[r²SCAN+rVV10] orthorhombic CoNiSi2 (cobalt nickel silicide) in Pmc21, orthorhombic, +0.5% equibiaxial strain in (001): density of states within about 0.2 eV of the Fermi energy = 0.312 states/eV per atom
[GGA-PBEsol] hexagonal Cd-Pd-Ga-Al compound Cd4Pd2GaAl in P-6m2, hexagonal: density of states within about 0.2 eV of the Fermi energy = 0.224 states/eV per atom